Computed values

| crystal | symmetry | case | functional | result |
|---|---|---|---|---|
| lutetium cadmium tantalum oxide (LuCd2TaO6) | C2/m, monoclinic | - | r2SCANh | computed bandgap 3.59 eV |
| bismuth tin telluride (Bi2SnTe4) | R-3m, rhombohedral | - | DFT-PBE | net magnetic moment μ 0.00 μB/atom |
| rubidium platinum antimonide (Rb4Pt3Sb2) | P-3m1, trigonal | - | r2SCAN+rVV10 | mean atomic volume 30.9 Å^3/atom |
| cobalt manganese iron oxide (CoMn2Fe3O8) | R-3m, rhombohedral | - | r2SCAN+U | net magnetic moment μ 0.64 μB/atom |
| intermetallic Ca2Rh2Bi | C2/c, monoclinic | - | DFT (r2SCAN) | heat of formation -0.60 eV atom⁻¹ |
| Li6Zn5O8 | Pmm2 | - | DFT (r2SCAN) | heat of formation -1.79 eV atom⁻¹ |
| magnesium nickel oxide (Mg4Ni3O8) | I4/mmm, tetragonal | transition: Néel | r2SCAN fit to orders, Monte Carlo | T_N from exchange constants fitted to spin-configuration energies 493 K |
| AlSbO4 | Cmmm | - | AFQMC on cohesion (against r2SCAN) | cohesive energy correction ΔE_coh from AFQMC 0.00 eV atom⁻¹ |
| zirconium tin sulfide (Zr5Sn2S12) | P-3m1, trigonal | - | DFT-PBE | mean atomic volume 28.1 Å^3/atom |
| BaVO3 | Pm-3m | - | r2SCAN+U | largest site-resolved magnetic moment 0.94 Bohr magnetons; μ0M 0.19 T; modulus of the electron spin polarization P(EF) 100 %; magnetic energy difference ΔE = E_other − EFM (lowest-energy other order) 31 meV per magnetic atom |
| silver iron platinum oxide (AgFePt2O6) | Cmmm, orthorhombic | - | r2SCAN+U | heat of formation -0.79 eV atom⁻¹ |
| sodium rhodium selenide (NaRhSe2) | P-3m1, trigonal | - | DFT (r2SCAN) | density 5.77 g/cm³; decomposition energy (negative if stable) -59 meV atom⁻¹; E_coh 3.75 eV atom⁻¹ |
| MnFeCo2 | Fm-3m | - | DFT (r2SCAN) | heat of formation -0.20 eV atom⁻¹ |
| CuSO4 | P4/n | - | DFT-PBEsol | bandwidth of the frontier d states 0.97 eV; dominant hopping parameter t for the frontier d bands 0.076 eV; dimensionality of the network of ions linked by large transfer integrals 2; frontier d-level spread 0.00 eV |
| Ag2InBSe4 | I-4, tetragonal | - | r2SCANh | heat of formation -0.36 eV atom⁻¹ |
| VSi2O2N2 | P-3m1, trigonal | - | r2SCAN+rVV10 | modulus of elasticity in shear 77 GPa; elastic modulus (E) 187 GPa |